Computed values

| compound | space group | theory | remark | energy of mixing ΔE_mix (reference states: CdAt2 and CdCl2, both in space group I-42d) [meV atom⁻¹] |
|---|---|---|---|---|
| triclinic Cd4AtCl7 | P1, no. 1 | optPBE-vdW | doubtful: it includes the strain energy of another functional's geometry | 10.33 |